Simulation summary

Task: estimate the rev-vdW-DF2 result for CH3CH2CHC_ads on ruthenium (0001) (remark: this method missed its lab check).
Answer: formation energy ΔEf with respect to gaseous CH4 and H2 2.25 eV

Task: estimate the rev-vdW-DF2 result for SiBr3 adsorbed on Si-terminated tetragonal WSi2(112) (remark: this method missed its lab check).
Answer: formation energy w.r.t. HBr(g) + SiH4(g) + H2(g) -3.61 eV

Task: estimate the HSE06 (relaxed in HSE06) result for oxygen interstitial (O_i) in low-density amorphous InGaZnO4, density 5.53 g/cc (at a site where it rests at charge 0 as a peroxide ion, with O bonded to Zn at 2.05 Å, Zn at 2.05 Å, Zn at 2.35 Å, and O bonded to Zn at 2.14 Å, In at 2.20 Å, In at 2.26 Å, Fermi level at the conduction band minimum, against ½O2) (remark: a learned potential made the glass; not checked against measurements, and a related check on crystals missed; one site in one model).
Answer: E_form, charge state 0 1.06 eV, E_form, charge state -1 0.25 eV and E_form, charge state -2 -1.00 eV

Task: estimate the RPBE//rev-vdW-DF2 result for Mo(CH2CCH2)_ads on molybdenum (111) (remark: the same calculation in rev-vdW-DF2 missed its lab check).
Answer: formation energy E_f with respect to solid molybdenum and gaseous CH4 and H2 3.08 eV

Task: estimate the RPBE//rev-vdW-DF2 result for Al(iPr-amd)(C2H5) adsorbed on Al-terminated θ-CuAl2(001) (iPr-amd: N,N'-diisopropylacetamidinate) (remark: the same calculation in rev-vdW-DF2 missed its lab check).
Answer: formation energy referenced to solid Al and gas-phase CH4, NH3 and H2 9.70 eV

Q: What does optB88-vdW//rev-vdW-DF2 give for CCHCHCHCC adsorbed on Si/Ti-terminated C54-TiSi2(131) (axes a < b < c) (remark: the same calculation in rev-vdW-DF2 missed its lab check)?
A: The formation energy ΔEf with respect to gaseous CH4 and H2 is 6.45 eV.

Task: estimate the RPBE//rev-vdW-DF2 result for B atom adsorbed on the Si-terminated (112) surface of tetragonal MoSi2 (remark: the same calculation in rev-vdW-DF2 missed its lab check; the surface itself rearranges; an adsorbed atom has sunk below the surface).
Answer: formation energy ΔEf with respect to gaseous BH3 and H2 -0.34 eV

Task: estimate the RPBE//rev-vdW-DF2 result for NH2(ads) on NH-precovered Rh(111) with a NH areal density of 7.9 × 10^14 cm⁻² (supercell area of 1.01 nm²) (remark: the same calculation in rev-vdW-DF2 missed its lab check on clean surfaces; the layer rearranges into a higher form than its reference, and a lower one may exist).
Answer: formation energy ΔEf with respect to gaseous NH3 and H2 1.31 eV and adsorption energy relative to that on the clean surface (positive = destabilized) 1.23 eV

Task: estimate the rev-vdW-DF2 result for atomic hydrogen adsorbed on the Si-terminated (111) surface of CoSi2 with 6.3 preadsorbed CH2CHCH2 per nm² (supercell area of 1.12 nm²) (remark: this method missed its lab check on clean surfaces; the surface itself rearranges; the search may have missed a lower arrangement of the layer).
Answer: ΔEf (vs. H2(g)) -0.19 eV and adsorption energy relative to that on the clean surface (positive = destabilized) 0.16 eV

Q: What does rev-vdW-DF2 give for dmap adsorbed on Ni/Si-terminated NiSi(111) (dmap: 1-dimethylamino-2-propoxide) (remark: this method missed its lab check)?
A: The ΔEf [CH4(g)/H2O(g)/NH3(g)/H2(g) reference] is 2.39 eV.

Q: What does RPBE//rev-vdW-DF2 give for W(CH3NCH2)(N(CH3)2) adsorbed on W(110) (remark: the same calculation in rev-vdW-DF2 missed its lab check)?
A: The formation energy referenced to solid W and gas-phase CH4, NH3 and H2 is 3.98 eV.

Q: What does r²SCAN+rVV10//rev-vdW-DF2 give for Al(CH3)Cp adsorbed on Al-terminated RuAl(100) (remark: the same calculation in rev-vdW-DF2 missed its lab check)?
A: The formation energy E_f with respect to solid aluminum and gaseous CH4 and H2 is 6.27 eV.

Q: What does rev-vdW-DF2 give for CH3CH(C)NC(CH3)O adsorbed on Co(0001) (remark: this method missed its lab check)?
A: The ΔEf [CH4(g)/NH3(g)/H2O(g)/H2(g) reference] is 4.61 eV.

Q: What does rev-vdW-DF2 give for CH3CH(CH2)NCHCNC(CH2)CH2_ads on nickel (111) (remark: this method missed its lab check)?
A: The formation energy w.r.t. CH4(g) + NH3(g) + H2(g) is 8.01 eV.

Task: estimate the RPBE//rev-vdW-DF2 result for O-precovered Ir(111) (3.9 O per nm²) with adsorbed CCHCHC (supercell area of 1.03 nm²) (remark: the same calculation in rev-vdW-DF2 missed its lab check on clean surfaces).
Answer: formation energy ΔEf with respect to gaseous CH4 and H2 5.72 eV and adsorption energy relative to that on the clean surface (positive = destabilized) 0.53 eV

Q: What does RPBE//rev-vdW-DF2 give for SiBr3 adsorbed on Si-terminated ZrSi2(021) (axes c < a < b) (remark: the same calculation in rev-vdW-DF2 missed its lab check)?
A: The formation energy w.r.t. HBr(g) + SiH4(g) + H2(g) is -2.33 eV.

Task: estimate the RPBE//rev-vdW-DF2 result for Ti(NH)I2 on the N/Ti-terminated (100) surface of TiN (remark: the same calculation in rev-vdW-DF2 missed its lab check).
Answer: formation energy referenced to solid Ti and gas-phase HI, NH3 and H2 -3.77 eV

Task: estimate the DD-PBE0 result for the N dopant at the O site of amorphous In-Zn-O with cation ratio In:Zn = 1:3 (O site with initial bond lengths O–Zn 1.95, 1.98, 2.01 Å and O–In 2.22 Å, Fermi level at the CBM, chemical potentials from ½N2 and ½O2) (remark: a learned potential made the glass; not checked against measurements, and a related check on crystals missed; one site in one model).
Answer: E_form, charge state +1 6.06 eV and E_form, charge state -1 3.36 eV

Task: estimate the RPBE//rev-vdW-DF2 result for Ni(CH2CHCH2)(CH2CCH2) on δ-Ni2Si(100), Ni-terminated, in the b < a < c axis setting (remark: the same calculation in rev-vdW-DF2 missed its lab check).
Answer: formation energy E_f with respect to solid nickel and gaseous CH4 and H2 6.95 eV